## C20H24CoN14O4 (P-1)
r2SCAN+rVV10 results
electrons per atom (filled shells, N 2p): 3.3
band centre from the valence band top (filled shells, N 2p): -5.08 eV
electrons per atom (filled shells, H 1s): 0.6
band centre from the valence band top (filled shells, H 1s): -7.13 eV

## K2ScUSe4 (P2/m)
r2SCAN+rVV10 results
electrons per atom (filled shells, K 3p): 6.0
band centre from the Fermi level (filled shells, K 3p): -15.30 eV
electrons per atom (filled shells, Sc 3d): 1.6
electrons per atom (filled shells, U 6d): 2.1
electrons per atom (filled shells, U 5f): 3.1
band centre from the Fermi level (filled shells, U 5f): -0.80 eV

## C26H36N4O6 (P-1)
r2SCAN+rVV10 results
electrons per atom (filled shells, N 2p): 3.7
band centre from the valence band top (filled shells, N 2p): -4.26 eV

## Cs2SnSb2S6 (P-3)
r2SCAN+rVV10 results
electrons per atom (filled shells, Cs 5p): 6.0
band centre from the valence band top (filled shells, Cs 5p): -7.89 eV
electrons per atom (filled shells, Sn 5s): 1.2
band centre from the valence band top (filled shells, Sn 5s): -7.78 eV
electrons per atom (filled shells, Sn 5p): 2.0
electrons per atom (filled shells, Sb 5s): 1.7

## AcAuGa6 (P4/mmm)
DFT (r2SCAN) results
electrons per atom (filled shells, Ac 6d): 2.2
band centre from the Fermi level (filled shells, Ac 6d): -3.36 eV
electrons per atom (filled shells, Ac 5f): 0.5
band centre from the Fermi level (filled shells, Ac 5f): -3.12 eV
electrons per atom (filled shells, Au 5d): 9.4
band centre from the Fermi level (filled shells, Au 5d): -5.81 eV

## LaYIn3 (Cmcm)
DFT (r2SCAN) results
electrons per atom (filled shells, La 5d): 2.2
band centre from the Fermi level (filled shells, La 5d): -1.83 eV
electrons per atom (filled shells, La 4f): 0.1
band centre from the Fermi level (filled shells, La 4f): -1.38 eV
electrons per atom (filled shells, Y 4d): 2.0
band centre from the Fermi level (filled shells, Y 4d): -1.61 eV

## Zr2C (P-3m1)
DFT (r2SCAN) results
electrons per atom (filled shells, Zr 4d): 2.9
band centre from the Fermi level (filled shells, Zr 4d): -2.29 eV
electrons per atom (filled shells, C 2p): 3.3
band centre from the Fermi level (filled shells, C 2p): -3.36 eV

## cubic BaPtAs
r2SCAN+rVV10 results
electrons per atom (filled shells, As 4p): 4.1
band centre from the Fermi level (filled shells, As 4p): -3.65 eV

## CaPdAg3 (P2_1/m)
DFT (r2SCAN) results
electrons per atom (filled shells, Pd 4d): 9.6
band centre from the Fermi level (filled shells, Pd 4d): -2.39 eV
electrons per atom (filled shells, Ag 4d): 9.9
band centre from the Fermi level (filled shells, Ag 4d): -4.79 eV

## NiAl2TeO6 (C2/c)
r2SCAN+U results
electrons per atom (filled shells, Te 5p): 1.8
band centre from the valence band top (filled shells, Te 5p): -5.06 eV
electrons per atom (filled shells, O 2p): 5.2
band centre from the valence band top (filled shells, O 2p): -3.26 eV

## K2CuSb (Cmcm)
r2SCAN+rVV10 results
electrons per atom (filled shells, Sb 5p): 4.6
band centre from the valence band top (filled shells, Sb 5p): -1.38 eV

## Sc3Ni3In (Cmcm)
DFT (r2SCAN) results
electrons per atom (filled shells, In 5p): 2.8
band centre from the Fermi level (filled shells, In 5p): -2.92 eV